SmMoO4F (P21/c, no. 14)
functional: r2SCAN meta-GGA
average volume per atom: 15 Å3/atom

Si2TeSe2 (Cc)
functional: r2SCAN+rVV10
average volume per atom: 33 Å3/atom